First-principles data

* monoclinic HfO2 [P21/c], interstitial C, net spin 0 μB at charge 0 and 1 μB at charge -1, in a metastable form at charge -1: DD-r²SCAN (remark: a lower electronic state was found; one charge is never the lowest (negative U); such values missed their lab check) vertical photoionization energy (electron release from charge -1) 3.76 eV